According to DFT (LDA), Co3C in Pnma (-3.6% uniaxial strain along [100]) has a density of states within about 0.4 eV of the Fermi energy of 1.170 states/eV per atom, a spin polarisation of the electronic states near the Fermi level of -40.55 % and a largest local magnetic moment (spin contribution) of 0.908 μ_B.
At the DFT-r2SCAN level, VZn₃ in Pm-3m shows a density of states within about 0.2 eV of the Fermi energy of 0.464 states/eV per atom and an average v_F of 3.842 10⁵ m/s.